Computed values

1. product complex of the gas-phase ligand exchange Ti(CH3)CpCl2 + Al(CH3)3 → Ti(CH3)2CpCl + Al(CH3)2Cl, singlet spin state: ωB97X-D3(BJ) scissile Ti–Cl bond distance 2.53 Å, bond order (Mayer) of the Ti–Cl bond broken on going from reactants to products 0.57, scissile Al–C bond distance 4.37 Å, bond order (Mayer) of the Al–C bond broken on going from reactants to products 0.00, Ti–C separation for the bond created by the reaction 2.09 Å, Mayer bond order of the new Ti–C bond made by the reaction 1.17
2. reactant adduct in the vapor-phase protolysis step Ti(CH3)Cl3 + N2H4 → Ti(NH2NH)(CH3)Cl2 + HCl, singlet spin state: ωB97X-D3(BJ) scissile Ti–Cl bond distance 2.23 Å, bond order (Mayer) of the Ti–Cl bond broken on going from reactants to products 1.01, scissile H–N bond distance 1.02 Å, bond order (Mayer) of the H–N bond broken on going from reactants to products 0.98, Ti–N separation for the bond created by the reaction 2.28 Å, Mayer bond order of the new Ti–N bond made by the reaction 0.41
3. the reactant complex of the gas-phase insertion Ti(CH3)Cl3 + SiCl2 → Ti(SiCl3)(CH3)Cl2, singlet: ωB97X-D3(BJ) scissile Ti–Cl bond distance 2.61 Å, bond order (Mayer) of the Ti–Cl bond broken on going from reactants to products 0.41, Ti–Si separation for the bond created by the reaction 3.17 Å, Mayer bond order of the new Ti–Si bond made by the reaction 0.05, Si–Cl separation for the bond created by the reaction 2.21 Å, Mayer bond order of the new Si–Cl bond made by the reaction 0.86
4. activated complex in the gas-phase protolytic reaction between TiCl4 and HBr that yields TiBrCl3 and HCl, along the singlet reaction coordinate: ωB97X-D3(BJ) bond-breaking Ti···Cl distance 2.43 Å, Mayer bond index of the breaking Ti···Cl bond 0.68, bond-breaking H···Br distance 1.69 Å, Mayer bond index of the breaking H···Br bond 0.45, Ti-Br distance (forming bond) 2.64 Å, Mayer bond order of the forming Ti-Br bond 0.65
5. gas-phase Ti(C2H5)Cl3 + Zn(C2H5)2 ligand-exchange product complex before dissociation into Ti(C2H5)2Cl2 and Zn(C2H5)Cl, singlet spin state: ωB97X-D3(BJ) scissile Ti–Cl bond distance 2.48 Å, bond order (Mayer) of the Ti–Cl bond broken on going from reactants to products 0.58, scissile Zn–C bond distance 4.59 Å, bond order (Mayer) of the Zn–C bond broken on going from reactants to products 0.00, Ti–C separation for the bond created by the reaction 2.04 Å, Mayer bond order of the new Ti–C bond made by the reaction 1.14